First-principles data

formula  symmetry  system  theory  mean density of states in a window of roughly ±0.2 eV centred on E_F [states/eV per atom]
orthorhombic RePd2  Cmcm  at the lattice parameters of ReNi2  DFT-LDA  0.572
trigonal RbSi  P3m1  -  HSE06+D3(BJ)  0.241